First-principles data

At the DFT (r2SCAN) level, AlZrHfSc (space group Pmmm) shows an absorptive part of the interband relative permittivity at 0.5 eV of 66, an absorptive part of the interband relative permittivity at 0.75 eV of 50, an absorptive part of the interband relative permittivity at 1 eV of 39, an absorptive part of the interband relative permittivity at 1.25 eV of 36, an absorptive part of the interband relative permittivity at 1.5 eV of 33 and an absorptive part of the interband relative permittivity at 2 eV of 22.
According to DFT (r2SCAN), InNi$_2$FeN (space group P4/mmm) has an absorptive part of the interband relative permittivity at 3 eV of 14 and an absorptive part of the interband relative permittivity at 5 eV of 13.
According to DFT (r2SCAN), Cu$_2$Pt$_4$La$_3$ (space group C2/m) has an absorptive part of the interband relative permittivity at 0.5 eV of 55, an absorptive part of the interband relative permittivity at 0.75 eV of 37, an absorptive part of the interband relative permittivity at 1 eV of 24, an absorptive part of the interband relative permittivity at 1.25 eV of 14, an absorptive part of the interband relative permittivity at 1.5 eV of 13 and an absorptive part of the interband relative permittivity at 2 eV of 18.
At the DFT (r2SCAN) level, Pt$_4$ZrHf$_3$ (space group Pm) shows an absorptive part of the interband relative permittivity at 3 eV of 12 and an absorptive part of the interband relative permittivity at 5 eV of 12.
At the DFT (r2SCAN) level, CaRh3ZnSi (space group P-6m2) shows an absorptive part of the interband relative permittivity at 3 eV of 7.1 and an absorptive part of the interband relative permittivity at 5 eV of 5.6.
At the DFT (r2SCAN) level, GaRh$_2$Sc (space group P4/mmm) shows an absorptive part of the interband relative permittivity at 3 eV of 14 and an absorptive part of the interband relative permittivity at 5 eV of 15.
According to DFT (r2SCAN), Pt$_5$Co$_3$ (space group P4/mmm) has an absorptive part of the interband relative permittivity at 0.5 eV of 77, an absorptive part of the interband relative permittivity at 0.75 eV of 55, an absorptive part of the interband relative permittivity at 1 eV of 48, an absorptive part of the interband relative permittivity at 1.25 eV of 42, an absorptive part of the interband relative permittivity at 1.5 eV of 36 and an absorptive part of the interband relative permittivity at 2 eV of 24.
At the r2SCAN+rVV10 level, Sn$_3$AuSe$_2$ (space group I4/mmm) shows an absorptive part of the interband relative permittivity at 3 eV of 20 and an absorptive part of the interband relative permittivity at 5 eV of 4.8.
At the DFT (r2SCAN) level, AgCu$_2$MgSc$_4$ (space group R$\bar{3}$m) shows an absorptive part of the interband relative permittivity at 0.5 eV of 74, an absorptive part of the interband relative permittivity at 0.75 eV of 29, an absorptive part of the interband relative permittivity at 1 eV of 19, an absorptive part of the interband relative permittivity at 1.25 eV of 13, an absorptive part of the interband relative permittivity at 1.5 eV of 11 and an absorptive part of the interband relative permittivity at 2 eV of 11.
At the DFT (r2SCAN) level, Al$_3$Zn$_2$Mg$_2$ (space group C2/m) shows an absorptive part of the interband relative permittivity at 0.5 eV of 104, an absorptive part of the interband relative permittivity at 0.75 eV of 82, an absorptive part of the interband relative permittivity at 1 eV of 52, an absorptive part of the interband relative permittivity at 1.25 eV of 41, an absorptive part of the interband relative permittivity at 1.5 eV of 34 and an absorptive part of the interband relative permittivity at 2 eV of 32.
According to DFT (r2SCAN), Al$_2$ScLa (space group P4/mmm) has an absorptive part of the interband relative permittivity at 0.5 eV of 8.8, an absorptive part of the interband relative permittivity at 0.75 eV of 27, an absorptive part of the interband relative permittivity at 1 eV of 36, an absorptive part of the interband relative permittivity at 1.25 eV of 36, an absorptive part of the interband relative permittivity at 1.5 eV of 37 and an absorptive part of the interband relative permittivity at 2 eV of 26.
At the DFT (r2SCAN) level, GaFe$_2$MoN (space group P4/mmm) shows an absorptive part of the interband relative permittivity at 0.5 eV of 44, an absorptive part of the interband relative permittivity at 0.75 eV of 31, an absorptive part of the interband relative permittivity at 1 eV of 29, an absorptive part of the interband relative permittivity at 1.25 eV of 25, an absorptive part of the interband relative permittivity at 1.5 eV of 25 and an absorptive part of the interband relative permittivity at 2 eV of 23.